First-principles data

r2SCAN+rVV10 gives Hf0.5Zr0.5O2 in the antipolar Pbca structure with a cation-site Ti doping level of 6.25% (on a (001) polar-phase template at -2% epitaxial strain, in its own energetically favored orientation, one Hf15Zr15Ti2O64 quasirandom configuration) an effective coordination number around O of 3.4 and a mean interatomic distance from O to its bonded neighbors of 2.129 Å. r2SCAN+rVV10 gives the P21/c monoclinic phase of ZrO2 with Ba dopants on 3.12% of cation sites and Nb co-dopants on 6.25% (zero stress, one Zr29Nb2BaO64 special quasirandom structure (SQS)) an effective coordination number around O of 3.3 and a mean interatomic distance from O to its bonded neighbors of 2.137 Å.